{"compound": "SrInSn", "space_group": "P6_3/mmc", "method": "DFT (r2SCAN)", "average volume per atom [Å³ per atom]": 32}
{"compound": "La2TiMnO6", "space_group": "Fm-3m", "method": "MACE-MPA-0 (machine-learned potential)", "average volume per atom [Å³ per atom]": 13}
{"compound": "MgMnO2", "space_group": "Cm", "method": "PBE+U", "remark": "not the ground state", "magnetization M [μB/atom]": 1.2}
{"compound": "stannous sulfide", "system": "2D slab", "method": "PET-OMat-S (machine-learned potential)", "remark": "without LO-TO splitting", "highest phonon wavenumber at q = 0 (without LO–TO splitting) [cm^-1]": 294}
{"compound": "ordered Sn0.75Ge0.25", "space_group": "C2/m", "system": "-1.5% [100] uniaxial strain", "method": "DFT (PBEsol)", "average volume per atom [Å³ per atom]": 25}
{"compound": "Li2ScTa", "space_group": "Pmm2", "method": "DFT (r2SCAN)", "DOS within ~0.2 eV of EF [states/eV per atom]": 0.719, "mean carrier speed at the Fermi energy [10⁵ m/s]": 3.393}
{"compound": "ZrTiS2Se2", "system": "2D slab, +2% uniaxial strain along the shortest lattice vector, other dimensions fixed", "method": "DFT (r2SCAN)", "E_strained − E_unstrained [meV/atom]": 3.080, "in-plane uniaxial stress (+ tensile, − compressive) [N/m]": 1.465}
{"compound": "GeSi2O6", "space_group": "C222", "system": "+2% [001] uniaxial strain", "method": "DFT (PBEsol)", "computed energy band gap [eV]": 4.5}
{"compound": "Nb2O5", "space_group": "I4/mmm", "method": "GW (G0W0 from PBEsol)", "computed energy band gap [eV]": 2.3, "experimental value": "Nb2O5 (phase not stated): band gap 3.48 eV"}
{"compound": "ordered ZnS0.5Se0.5", "space_group": "P-4m2", "method": "DFT (PBE)", "electron band mass [mₑ]": 0.13}
{"compound": "osmium diantimonide", "space_group": "Pnnm", "method": "optB88-vdW", "lowest zone-center optical phonon frequency (negative if imaginary) [cm^-1]": 90.54}
{"compound": "nickel monoaluminide", "space_group": "C2/m", "system": "(010) biaxial strain, ε = +2%", "method": "DFT (PBEsol)", "remark": "doubtful: the average over energy may be far from the value at the Fermi level itself, and can even change the other way", "DOS within ~0.2 eV of EF [states/eV per atom]": 0.523}
{"compound": "PtMgPb", "space_group": "Imma", "method": "PET-OMAD-S (machine-learned potential)", "arithmetic mean of the Voigt and Reuss shear moduli [GPa]": 33.43, "isotropic Young's modulus in the Voigt–Reuss–Hill (VRH) scheme [GPa]": 87.20, "ν (Hill average)": 0.304, "aggregate compressional wave velocity VP [km/s]": 3.199, "polycrystalline shear wave velocity [km/s]": 1.697, "Debye temperature (elastic) [K]": 206.8}
{"compound": "Sr2AlNbO6", "space_group": "P4/mmm", "method": "MACE-MPA-0 (machine-learned potential)", "lowest zone-center optical phonon frequency (negative if imaginary) [cm^-1]": 55.90}
{"compound": "rhombohedral moly disulfide", "system": "[0001], [11-20] shear strain component = +2.25%", "method": "GLLB-SC", "computed direct band gap [eV]": 2.072}
{"compound": "antifluorite dipotassium hexachloroplatinate", "space_group": "Fm-3m", "method": "HSE06@PBE", "computed energy band gap [eV]": 3.2}
{"compound": "SiSn", "space_group": "Pmma", "system": "-1.2% biaxial strain in the (100) plane", "method": "hybrid DFT (HSE06)", "computed energy band gap [eV]": 0.2}
{"compound": "InAl5P6", "space_group": "P31m", "method": "DFT (PBE)", "crystallographic density Dx [g/cm3]": 2.783, "avg. NN distance rNN [Å]": 2.395, "a [Å]": 6.814, "c lattice constant [Å]": 6.463, "average distance from the P site to its first coordination shell [Å]": 2.409}
{"compound": "Na3PS2Se2", "space_group": "P2_1", "method": "HSEsol", "remark": "doubtful: it includes the strain energy of another functional's geometry", "relative energy vs. Fmm2 ordering [meV/atom]": 6.117}
{"compound": "TaWC2", "space_group": "R-3m", "system": "+1.2% [1-100] uniaxial strain", "method": "DFT (PBE)", "computed energy band gap [eV]": 0.0}
{"compound": "CuAu-ordered GaP0.5As0.5", "space_group": "P-4m2", "method": "revPBE", "lowest zone-center optical phonon frequency (negative if imaginary) [cm^-1]": 86.49}
{"compound": "NbV3S4Se4", "space_group": "P3m1", "system": "in the unit cell of NbMo3S4Se4", "method": "PBE+D3(BJ)", "magnetization M [μB/atom]": 0.2}
{"compound": "NbBGe2", "space_group": "R3m", "system": "at 15 GPa", "method": "DFT (PBEsol)", "a [Å]": 3.088, "c lattice constant [Å]": 19.84, "crystallographic density Dx [g/cm3]": 7.568, "avg. NN distance rNN [Å]": 2.308, "distance from boron to the closest atom in its first coordination shell [Å]": 2.156, "first-shell B bond distance (max.) [Å]": 2.234}
{"compound": "Pt3Se4Te2", "space_group": "C2/m", "method": "DFT (PBE)", "distance from platinum to the closest atom in its first coordination shell [Å]": 2.554, "first-shell Pt bond distance (max.) [Å]": 2.686}